DFT results

We ran r2SCAN on r2SCAN+rVV10 geometries on a surface Mo atom (bonded to H and 10 Mo, and to N of the adsorbate; 0.1 Å above the adsorbate-free surface's top heavy atom) beside the adsorbed product of the step NH3 → NH2* + H* (NH3 dissociates at a bond to H) on adsorbate-free Mo(110) (surface concentration Γ = 0.89 nm⁻²) (remark: the product may have lower forms) and found that its ground-state q_Bader(Mo) is 0.41 e and its q_Bader(Mo) with the core hole (hole charge included) is -0.04 e.